First-principles data

With TM, we obtain for a free-standing 2D crystal of lithium scandium iodide LiScI4 (space group #12) (2 layers) a calculated E_gap of 1.7 eV.
With r²SCAN, we obtain for the (100) surface of LaRuCoB2 (space group I-4m2) (7.5 Å film) a surface energy of 2.2 J/m2.
With GGA-PBEsol, we obtain for a (0001)-oriented film of Al (about 14 Å thick, with Ag for the outermost Al) an average nearest-neighbor distance of 2.786 angstrom, a thickness d from the bottommost to the topmost atom of 11.54 angstrom and a nearest-neighbour distance from a substitution site to the rest of the slab of 2.764 angstrom.
Calculations on a (001) slab of Ti2Fe3Pt4 intermetallic (space group #12) (7.7 Å film) with GGA-PBEsol yield an average nearest-neighbor distance of 2.591 angstrom, a film thickness t from the outermost nuclear positions of 6.542 angstrom and a shortest interatomic distance of 2.553 angstrom.
Calculations on a neutral Au vacancy defect (next to 10 Au and 2 Bi) in Au7Bi intermetallic (space group #225) (32-atom cell) with r²SCAN yield a DOS near EF (about ±0.4 eV) of 0.329 states/eV per atom.
With PET-OMat-S (machine-learned potential), we obtain for Cl incorporated on the P sublattice in palladium zinc phosphide Pd5ZnP (space group #123) (1 in 4) a substitution energy E_sub of 3.1 eV.
With GGA-PBEsol, we obtain for a (110) slab of iron germanide Fe3Ge (space group #225) (4.0 Å film) a surface energy of 2.1 J/m2.
Calculations on Zr substituting for Mo in MoP (space group P3m1) (1 in 18) with r²SCAN yield a DOS near EF (about ±0.4 eV) of 0.412 states/eV per atom.
Calculations on a (111) slab of rubidium palladium fluoride Rb2PdF6 (space group #225) (19.8 Å film) with rev-vdW-DF2 (remark: doubtful: it includes the strain energy of another functional's geometry) yield a surface energy of 0.2 J/m2.
With HSE, we obtain for neutral antisite Al on the As sublattice in ordered Ga0.25Al0.75As0.5Sb0.5 (space group #115) (32-atom cell, from the pure elements) (remark: doubtful: it includes the strain energy of another functional's geometry) a formation enthalpy of 3.8 eV.
Calculations on a (10-10) slab of CoSn8 intermetallic (space group #189) (20.8 Å film) with r²SCAN yield a calculated E_gap of 0.0 eV.
With r2SCAN+SOC, we obtain for a (11-20) slab of ordered Hf0.5Ti0.5N (space group #166) (6.2 Å film) a DOS near EF (about ±0.2 eV) of 0.538 states/eV per atom.